Calculated properties

HSE gives interstitial O near the interface of amorphous HfO2 on amorphous InGaZnO4 (1.8 Å into the amorphous HfO2 from interface 1, bonded to 3 Hf at charge +2, bonded to 1 Ga + 2 Hf + 1 In at charge -2, Fermi level at the VBM of amorphous InGaZnO4, against O2 molecules) (remark: one site in one model; the defect moves or rebonds away from this site; not checked against measurements) a formation energy of the +1 charge state of -0.46 eV, a formation energy of the 0 charge state of 0.65 eV and a formation energy of the -1 charge state of 3.61 eV.